{"formula": "breaking of the Si-O bond in a cluster model of SiO2, Si(OH)F2-OSiH3, on reaction with HF in the aqueous phase", "case": "no further explicit waters, etchant at 1 mol/L, associative path", "xc": "r2SCAN-D4/SMD//B3LYP-D4", "remark": "this method missed its lab check", "Gibbs energy of the reactant complex relative to the separated reactants (25 °C) [kJ/mol]": 6.6, "Gibbs energy of the first transition state relative to the separated reactants (Si-F forms and H transfer, 25 °C) [kJ/mol]": 85.9, "Gibbs energy of the first intermediate relative to the separated reactants (adduct, 25 °C) [kJ/mol]": -1.7, "Gibbs energy of the second transition state relative to the separated reactants (H transfer, 25 °C) [kJ/mol]": 81.1, "Gibbs energy of the second intermediate relative to the separated reactants (adduct, 25 °C) [kJ/mol]": 15.6, "Gibbs energy of the product complex relative to the separated reactants (25 °C) [kJ/mol]": -5.1}